With ωB97M-V//ωB97X-D3(BJ), we obtain for the gas-phase reaction Ru(tmm)(CO)2 + HOSiH2OSiH2OH → RuH(OSiH2OSiH2OH)(tmm)(CO)2 (second reactant: a molecular model of a pair of neighbouring silanols; surface modeled: silica; tmm: trimethylenemethane) (remark: not checked against measurements; the saddle lies below the product; a proton relay through the neighboring OH wasn't searched, and can be far lower) an activation enthalpy at 298 K relative to the separated reactants on the singlet surface of 68.7 kJ/mol. Calculations on HfO2 with the monoclinic P21/c structure and 18.8% cationic substitution by Ti (σ = 0, single SQS configuration, Hf26Ti6O64) with PBEsol (remark: not checked against measurements) yield a mean high-frequency relative permittivity of 5.36.